HSE06 hybrid DFT run on N_O in amorphous In-Zn oxide (In:Zn = 1:2), at an O site originally bonded to Zn at 1.93 Å, Zn at 2.07 Å, Zn at 2.07 Å, Zn at 2.15 Å, Zn at 2.16 Å (remark: a learned potential made the glass; not checked against measurements, and a related check on crystals missed; the RPA puts such levels lower in energy; one site in one model) finished: trap depth Ec − Et (-1/+1) = 0.69 eV
HSE06 hybrid DFT run on self-trapped holes (a peroxide at charge +2) in amorphous In-Ga-Zn oxide (In:Ga:Zn = 3:2:1), on atoms within a few Å of an O site at the top of the valence band, originally bonded to Ga at 2.01 Å, In at 2.12 Å, In at 2.12 Å, Zn at 2.15 Å (remark: a learned potential made the glass; not checked against measurements, and a related check on crystals missed; one site in one model) finished: trap depth Ec − Et (0/+2) = 1.71 eV, trap level Et − Ev (0/+2) = 0.69 eV